First-principles data

| formula | symmetry | case | method | remark | defect formation energy [eV] |
|---|---|---|---|---|---|
| trigonal NbZr<sub>2</sub>Hf<sub>2</sub>S<sub>10</sub> | No. 164 | neutral vacant zirconium site (Va<sub>Zr</sub>), 45-atom supercell, elemental reference states | r²SCAN+D3(BJ) | doubtful: the cells may differ in a second way, such as a distortion that only some of them made, so their differences needn't come from the stated change | 7.72 |
| orthorhombic ordered Ga<sub>0.125</sub>Al<sub>0.875</sub>N | No. 38 | neutral gallium antisite on the aluminum site (Ga<sub>Al</sub>) (site 5 of 5), 64-atom supercell, elemental reference states | LDA | doubtful: it includes the strain energy of another functional's geometry | 2.35 |
| orthorhombic UBaSi<sub>2</sub>O<sub>8</sub> | No. 63 | neutral vacant oxygen site (Va<sub>O</sub>) (site 3 of 5), 24-atom supercell, elemental reference states | HSE06 | doubtful: it includes the strain energy of another functional's geometry | 3.45 |
| rhombohedral Zr<sub>3</sub>N<sub>2</sub> | No. 160 | neutral vacant nitrogen site (Va<sub>N</sub>) (site 2 of 2), N-rich environment, 35 atoms per supercell | PBEsol | - | 3.18 |
| tetragonal Cu<sub>2</sub>Rh<sub>5</sub>Mn | No. 139 | neutral vacant manganese site (Va<sub>Mn</sub>), 32-atom supercell, elemental reference states | LDA | doubtful: it includes the strain energy of another functional's geometry | 2.95 |
| hexagonal Sc<sub>4</sub>C<sub>2</sub>SbP | No. 187 | neutral antimony antisite on the phosphorus site (Sb<sub>P</sub>), 32-atom supercell, elemental reference states | r²SCAN+SOC | - | 1.36 |
| Cd4Sn5GeO16 | P-1 | neutral O vacancy (site 8 of 8), 26-atom cell, from the pure elements | optPBE-vdW | doubtful: it includes the strain energy of another functional's geometry | 2.73 |
| Ti5Ge3O | P63/mcm | neutral O vacancy, 36-atom cell, from the pure elements | r2SCAN | - | 4.95 |
| tetragonal PtCo<sub>2</sub>V | No. 123 | neutral vacant cobalt site (Va<sub>Co</sub>), 32-atom supercell, elemental reference states | PBEsol | - | 2.01 |
| tetragonal Zr<sub>3</sub>GeO<sub>8</sub> | No. 121 | neutral interstitial lithium (Li<sub>i</sub>), 24-atom supercell, elemental reference states | HSE06 | doubtful: it includes the strain energy of another functional's geometry | 1.86 |
| trigonal In<sub>6</sub>Cu<sub>3</sub>Co | No. 156 | neutral copper self-interstitial (Cu<sub>i</sub>), 30-atom supercell, elemental reference states | HSE06 | doubtful: it includes the strain energy of another functional's geometry | 0.69 |
| cubic Cr<sub>4</sub>MoNb | No. 216 | neutral vacant chromium site (Va<sub>Cr</sub>), 24-atom supercell, elemental reference states | HSE06 | doubtful: it includes the strain energy of another functional's geometry | 1.40 |
| orthorhombic Zn<sub>4</sub>CoZr | No. 51 | neutral vacant cobalt site (Va<sub>Co</sub>), 24-atom supercell, elemental reference states | MS-PBEl | doubtful: it includes the strain energy of another functional's geometry | -0.01 |
| rhombohedral calcium iodide | No. 166 | neutral vacant calcium site (Va<sub>Ca</sub>), I-rich environment, 36 atoms per supercell | PBEsol+D3 | doubtful: it includes the strain energy of another functional's geometry | 0.82 |
| InAu2Bi | Pmmn | neutral In vacancy, 32-atom cell, from the pure elements | PBEsol | - | 1.70 |
| trigonal Al<sub>6</sub>Ga<sub>2</sub>Co | No. 157 | neutral vacant gallium site (Va<sub>Ga</sub>), 54-atom supercell, elemental reference states | r2SCAN | doubtful | 1.58 |
| tetragonal CaLa<sub>2</sub>CBi | No. 123 | neutral vacant bismuth site (Va<sub>Bi</sub>), 30-atom supercell, elemental reference states | MACE-MPA-0 (machine-learned potential) | - | 3.75 |
| Sn2GeSi3N8 | R3m | neutral Si vacancy, 28-atom cell, from the pure elements | GAM | doubtful: it includes the strain energy of another functional's geometry | 7.87 |
| NbMn8Ru3 | P3m1 | neutral Ru-on-Mn antisite (site 2 of 4), 36-atom cell, from the pure elements | r²SCAN+rVV10 | doubtful: the reference from which the result counts may be unsound | 0.25 |
| monoclinic ordered InP<sub>0.625</sub>Sb<sub>0.375</sub> | No. 8 | neutral vacant indium site (Va<sub>In</sub>) (site 2 of 8), 32-atom supercell, elemental reference states | WC | doubtful: it includes the strain energy of another functional's geometry | 1.58 |
| diyttrium carbide electride | - | neutral vacant carbon site (Va<sub>C</sub>), C-rich environment, 36 atoms per supercell | PBEsol | - | 1.24 |
| triclinic ZnN<sub>6</sub> | No. 1 | neutral vacant zinc site (Va<sub>Zn</sub>), Zn-rich environment, 28 atoms per supercell | PBEsol | doubtful: it relaxed to a cell whose proportions differ from the given one's by over 8% | 4.70 |
| monoclinic ordered Zr<sub>1.5</sub>Ti<sub>1.5</sub>TaSi<sub>4</sub> | No. 6 | neutral vacant titanium site (Va<sub>Ti</sub>) (site 2 of 3), 32-atom supercell, elemental reference states | r²SCAN+SOC | doubtful: it includes the strain energy of another functional's geometry | 2.85 |
| tetragonal ZnPd<sub>6</sub>Mo | No. 123 | neutral vacant zinc site (Va<sub>Zn</sub>), 32-atom supercell, elemental reference states | PBEsol | - | 2.47 |